DFT results

| compound | symmetry | system | method | remark | highest-frequency Γ mode without LO–TO splitting [cm-1] |
|---|---|---|---|---|---|
| tetragonal K₃InI₄ | I4/mmm, No. 139 | +3% [100] uniaxial strain | DFT-PBEsol | without LO-TO splitting | 114 |
| rhombohedral ScInAl₂N₄ | R3̄m, No. 166 | under an applied pressure of 5 GPa | DFT-r2SCAN | without LO-TO splitting | 761 |